DFT results

Crystal & Symmetry & System & Method & Remark & Step-step interaction coefficient A (energy per unit length A/w², terrace width w) [meV Å] \\
\hline
Ir & Fm-3m & step along [1-10] on the (110) surface, unreconstructed, one layer high & r²SCAN+rVV10 on rescaled PBEsol geometries & not checked against measurements; not converged with the slab's thickness or the k-mesh; the unreconstructed terrace may be unstable against steps; run without spin, though a magnetic state lies lower; not resolved from the numerical error & 348 \\
RuAl & Pm$\bar{3}$m & step running along the [1$\bar{1}$1] direction on the (110) facet, no reconstruction, monolayer-high & LDA on rescaled PBEsol geometries & not checked against measurements; not resolved from the numerical error & -22 \\
W & Im$\bar{3}$m & step edge parallel to [0$\bar{1}$1] (vicinal tilt toward (100)) between (211) terraces, no reconstruction, monolayer-high & PBEsol & not checked against measurements; fitted to a few narrow terraces & -387 \\